Computed values

At the DFT-r2SCAN level, Zn at the Σ3 (112)[1-10] symmetric tilt grain boundary (coherent twin) in bcc W (1.36 solute atoms per nm²) (remark: this method missed its lab check) shows a segregation energy at the most favorable segregation site, referenced to the lowest-energy bulk W site (negative means segregation is favorable) of -0.34 eV.